First-principles data

Q: What does r2SCAN+rVV10//rev-vdW-DF2 give for the reaction Cu(acac)2* → Cu(CH3C(O)CHC(CH2)O)(acac)* + H* on Al-terminated θ-CuAl2(001) (acac: acetylacetonate) (remark: the same calculation in rev-vdW-DF2 missed its lab check; it probably has a faster way to split)?
A: The E_TS − E(gas-phase reactant) is -3.36 eV.